DFT results

Task: estimate the PBEsol result for AgCu₃Cl₄ (No. 121) (+1.6% (001) biaxial strain).
Answer: lowest zone-centre optic mode frequency (negative when imaginary) 18.47 cm^-1

Task: estimate the HSE06 result for Ti₂Ta₂CN (No. 164).
Answer: lowest zone-centre optic mode frequency (negative when imaginary) 98.76 cm^-1

Q: What does PBEsol give for In₃ZnBa₂ (No. 8)?
A: The lowest zone-centre optic mode frequency (negative when imaginary) is 58.26 cm^-1, the electron-phonon interaction constant lambda is 0.445 and the conduction-electron mean free path at 300 K is 4.790 nm.

Task: estimate the PET-MAD-S 1.6 (machine-learned potential) result for BaLiN (No. 131).
Answer: lowest zone-centre optic mode frequency (negative when imaginary) 84.75 cm^-1

Q: What does PBEsol give for AlB4N5 (I-4m2) (at 10 GPa)?
A: The lowest zone-centre optic mode frequency (negative when imaginary) is 241.5 cm^-1, the average κ_L at 300 K is 282.2 W m-1 K-1, the κ_L (⊥ c, 300 K) is 348.3 W m-1 K-1 and the average lattice thermal conductivity of the isotopically pure crystal at 300 K is 328.5 W m-1 K-1.

Q: What does PBEsol give for PbSrBa₂Se₄ (No. 10) (+2.25% (001) biaxial strain)?
A: The lowest zone-centre optic mode frequency (negative when imaginary) is 34.76 cm^-1, the ⟨ε_∞⟩ is 6.863 and the long-wavelength refractive index n_∞ averaged over polarisation directions is 2.620.

Q: What does PBEsol give for CaHfGa (P4/nmm)?
A: The lowest zone-centre optic mode frequency (negative when imaginary) is 90.35 cm^-1, the 300 K lattice-scattering resistivity in the basal plane is 36.44 micro-ohm cm, the phonon-limited resistivity along the c axis at 300 K is 218.5 micro-ohm cm, the electron-phonon interaction constant lambda is 0.393 and the conduction-electron mean free path at 300 K is 4.024 nm.

Task: estimate the r²SCAN result for Zn₃Cd₂HgTe₆ (No. 156).
Answer: lowest zone-centre optic mode frequency (negative when imaginary) 17.57 cm^-1

Task: estimate the PET-OMat-S (machine-learned potential) result for Ru₂GeZn (No. 123).
Answer: lowest zone-centre optic mode frequency (negative when imaginary) 101.9 cm^-1

Task: estimate the PET-MAD-S 1.6 (machine-learned potential) result for Ga₃InN₂As₂ (No. 156).
Answer: lowest zone-centre optic mode frequency (negative when imaginary) 31.18 cm^-1

Task: estimate the PBEsol result for RbCs₃N₆Cl₂ (No. 75).
Answer: lowest zone-centre optic mode frequency (negative when imaginary) 38.27 cm^-1, ⟨ε_∞⟩ 2.804, long-wavelength refractive index n_∞ averaged over polarisation directions 1.674 and refractive index difference n_e − n_o -0.105

Task: estimate the PET-MAD-S 1.6 (machine-learned potential) result for GaPdCaGe (No. 160).
Answer: lowest zone-centre optic mode frequency (negative when imaginary) 103.9 cm^-1

Task: estimate the PBEsol result for FeNaI₄ (No. 82) (remark: not the ground state).
Answer: lowest zone-centre optic mode frequency (negative when imaginary) 13.80 cm^-1

Task: estimate the PET-OMat-S (machine-learned potential) result for Ru₂VZr (No. 123).
Answer: lowest zone-centre optic mode frequency (negative when imaginary) 110.1 cm^-1

Q: What does r2SCAN+D3(BJ) give for solid hydrogen peroxide (HO) (+0.8% (110) biaxial strain)?
A: The lowest zone-centre optic mode frequency (negative when imaginary) is 95.32 cm^-1.

Task: estimate the PBEsol result for InAgNiMg (No. 216).
Answer: lowest zone-centre optic mode frequency (negative when imaginary) 101.6 cm^-1, electron-phonon interaction constant lambda 0.310 and conduction-electron mean free path at 300 K 13.96 nm

Q: What does HSE06 give for B3 BeS (+2% (110) biaxial strain)?
A: The lowest zone-centre optic mode frequency (negative when imaginary) is 538.0 cm^-1.

Task: estimate the PET-OMat-S (machine-learned potential) result for Al₃InSbAs₃ (No. 156) (-3% (101̄0) biaxial strain).
Answer: lowest zone-centre optic mode frequency (negative when imaginary) 30.99 cm^-1

Q: What does PBEsol give for Sc₂GeTe (No. 160)?
A: The lowest zone-centre optic mode frequency (negative when imaginary) is 115.5 cm^-1, the 300 K lattice-scattering resistivity in the basal plane is 34.67 micro-ohm cm, the phonon-limited resistivity along the c axis at 300 K is 28.84 micro-ohm cm, the electron-phonon interaction constant lambda is 0.173 and the conduction-electron mean free path at 300 K is 12.51 nm.

Q: What does PET-MAD-S 1.6 (machine-learned potential) give for SnNi (No. 59)?
A: The lowest zone-centre optic mode frequency (negative when imaginary) is 81.55 cm^-1.

Task: estimate the PBEsol result for Sn₄STe₃ (No. 166) (+2% [112̄0] uniaxial strain, lateral dimensions fixed).
Answer: lowest zone-centre optic mode frequency (negative when imaginary) -47.83 cm^-1

Q: What does HSE06 give for RuCuAl (Cmcm)?
A: The lowest zone-centre optic mode frequency (negative when imaginary) is 58.78 cm^-1.

Q: What does r²SCAN give for wurtzite MgTe (P63mc) (+1.5% shear strain between [11-20] and [1-100])?
A: The lowest zone-centre optic mode frequency (negative when imaginary) is 41.25 cm^-1, the ⟨ε_∞⟩ is 4.951 and the long-wavelength refractive index n_∞ averaged over polarisation directions is 2.225.

Task: estimate the PET-OMat-S (machine-learned potential) result for SnBa₂Te₃ (No. 164).
Answer: lowest zone-centre optic mode frequency (negative when imaginary) 32.30 cm^-1